First-principles data

NbCo2Zn (Fm-3m), -1.2% biaxial strain in the (001) plane | PBEsol+DMFT | largest lasting moment of a d shell in the paramagnet 0.367 μB | largest instantaneous moment of a d shell 1.730 μB | mass enhancement of the quasiparticles 1.640
Mn2Co3Tl intermetallic (Cmmm) | PBEsol+DMFT | largest lasting moment of a d shell in the paramagnet 3.587 μB | largest instantaneous moment of a d shell 3.738 μB
HfTiWPd intermetallic (P4mm), in the HfTiNbPd lattice | PBEsol+DMFT | largest lasting moment of a d shell in the paramagnet 0.090 μB | largest instantaneous moment of a d shell 1.604 μB | mass enhancement of the quasiparticles 1.059
YNi2SiP (Fmm2) | PBEsol+DMFT | largest lasting moment of a d shell in the paramagnet 0.037 μB | largest instantaneous moment of a d shell 0.972 μB | mass enhancement of the quasiparticles 1.155
Fe4Ag5 intermetallic (I4/mmm), in the Fe4Pt5 lattice | PBEsol+DMFT | largest lasting moment of a d shell in the paramagnet 2.315 μB | largest instantaneous moment of a d shell 2.620 μB
BaLa2Mn intermetallic (R3m) | PBEsol+DMFT | largest lasting moment of a d shell in the paramagnet 2.375 μB | largest instantaneous moment of a d shell 2.871 μB
VN2S6 (R3), +0.75% biaxial strain in the (0001) plane | PBEsol+DMFT | largest lasting moment of a d shell in the paramagnet 0.160 μB | largest instantaneous moment of a d shell 1.784 μB | mass enhancement of the quasiparticles 1.063
hexagonal FeGe | PBEsol+DMFT | largest lasting moment of a d shell in the paramagnet 1.200 μB | largest instantaneous moment of a d shell 2.017 μB | mass enhancement of the quasiparticles 2.945